Li2SnS3 (Cc, monoclinic) was studied in r²SCAN, where its shear modulus equals 16 GPa and its Young's modulus equals 41 GPa.